r2SCAN run on hexagonal Ni3Cu3Zn (P6_3/m) finished: electronic DOS at the Fermi energy = 0.54 per eV per atom
HSE06 run on rhombohedral Cs3(B12H12)Cl (R-3m) finished: computed band gap = 6.4 eV
r2SCAN run on monoclinic Ba3Ga4Ge4 (C2/m) finished: reflectance at a wavelength of 450 nm = 47 %, reflectance at a wavelength of 550 nm = 47 %, reflectance at a wavelength of 633 nm = 47 %, reflectance at a wavelength of 650 nm = 47 %
r2SCAN run on tetragonal TiFeCo2 (P4/mmm) finished: C_abs/V of a small sphere in water (400–700 nm) = 8.4 μm²/μm³, C_abs/V of a small sphere in water (700–1350 nm) = 4.0 μm²/μm³
r2SCAN run on PaNpO4 (R-3m), 237Np Mössbauer spectrum finished: Np Mössbauer shift δ (w.r.t. NpAl2) = 27 mm/s
r2SCAN+U+rVV10 run on triclinic RbTl2TiBr6 (P-1) finished: site-resolved magnetic moment (Ti) = 0.88 Bohr magnetons
HSE06 run on monoclinic BaN (C2/m) finished: maximum absolute local magnetic moment on N (atomic-sphere integration) = 0.19 Bohr magnetons
r2SCAN+rVV10 run on trigonal TaVCSe2 (P3m1) finished: incompressibility = 68 GPa
HSE06 run on PuIF (P4/nmm) finished: computed band gap = 0.6 eV
r2SCAN run on tetragonal Ba2Ag3Al4Ge (P-4m2) finished: resistivity–mean free path product along the worst axis = 39.2 ×10⁻¹⁶ Ω m²
r2SCAN run on hexagonal BaNi3Cu2 (P6/mmm) finished: reflectance at a wavelength of 450 nm = 52 %, reflectance at a wavelength of 550 nm = 56 %, reflectance at a wavelength of 633 nm = 58 %, reflectance at a wavelength of 650 nm = 57 %
r2SCAN+rVV10 run on Cs2KHgCl5 (Cmc21) finished: distance between the nearest mercury and chlorine atoms = 2.53 Å, distance between the nearest potassium and chlorine atoms = 3.02 Å, distance between the nearest cesium and chlorine atoms = 3.32 Å